Calculated properties

* tungsten on the indium site near the interface of a-HfO₂ on a-In₃GaZn₂O₈, 1.3 Å into the amorphous In3GaZn2O8 from interface 1: HISS (remark: one site in one model; shallow levels aren't counted; includes a wider rearrangement of the stack) thermodynamically stable charge state with E_F at the valence band maximum of amorphous In₃GaZn₂O₈ 3 e, stable charge q with the Fermi energy at the amorphous In₃GaZn₂O₈ conduction-band edge 0.00 e